## vacuum-separated HfO2 (101) slab containing 8 cation planes and constructed from the non-centrosymmetric orthorhombic structure (space group Pca2_1), polar c axis, 1×2 supercell, 3 F⁻ adsorbed on the positive surface and as many O replaced by F on the negative surface per 73 Å² cell
r2SCAN+rVV10 results
remark: not checked against measurements; includes the effect of the field from its faces' net charge
half the slab's total excess 2D stress along the 5.01 Å lattice vector (tensile positive): -0.12 N/m
half the slab's total excess 2D stress perpendicular to the 5.01 Å lattice vector (tensile positive): 4.08 N/m
magnitude of the excess shear force per unit length per face along the 5.01 Å cell edge: 1.01 N/m